compound	system	theory	remark	ETS − E(separated reactants) [eV]	barrier height measured from the adsorbed state [eV]	ΔETS, inhibited minus uninhibited surface, each at its best site [eV]
OH-terminated amorphous SiO2 (4.1 OH nm⁻²)	reaction O-H* + Hf(MeCp)2Me2 → O-Hf(MeCp)2Me* + CH4 (Hf(MeCp)2Me2 = dimethylbis(methylcyclopentadienyl)hafnium) at a full inhibitor layer of acetic acid (bound by AcOH + OH* → C2H3O2* + H2O; 3.4 per nm²), less one molecule per cell,, 1.45 nm² periodic slab model	ωB97M-V//r2SCAN+rVV10	not checked against measurements; an unconfirmed saddle; one patch of a glass that a learned potential made; the slab has a lower form	-0.14	0.75	0.32